r2SCAN-D4//ωB97X-D3(BJ) run on the gas-phase dissociative ionization e⁻ + ZrCl3(OEt) → ZrCl2(OEt)⁺ + Cl + 2 e⁻ (remark: not checked against measurements) finished: 0 K thermochemical limit for the reaction = 12.02 eV
B3LYP-D4/C-PCM run on intermediate in the aqueous cleavage of the Al-O bond of Al(OH)F(H2O)-OAl(OH)2(H2O) (a cluster model of Al2O3) by HF with H3O⁺, 3 further explicit waters, etchant at 1 mol/L, its parts already together, a path on which the metal first binds the new group; at this point: with the bond whole and a new group other than water on the metal finished: Al–O_LG distance (LG: leaving group) = 1.917 Å
PBE0-D3(BJ)//ωB97X-D3(BJ) run on gas-phase ion-pair formation e⁻ + MoCl5(NHtBu) → MoCl5⁻ + NHtBu⁺ (rearranged) + e⁻ (remark: not checked against measurements; the neutral has a lower form) finished: 0 K thermochemical limit for the reaction = 2.20 eV
DFT-HSE06 run on AlN (aluminum nitride), N_Al, charge +1, spin 1/2, about Cs symmetry, nucleus: Al with 4 N at 1.86 to 2.09 Å, 3.09 Å from the atom with the most spin, mean of 2 alike (remark: the isotropic part lacks core polarization) finished: isotropic hyperfine parameter a for ²⁷Al = 3.16 MHz, ²⁷Al anisotropic hyperfine constant b (A∥ = a + 2b) = 0.98 MHz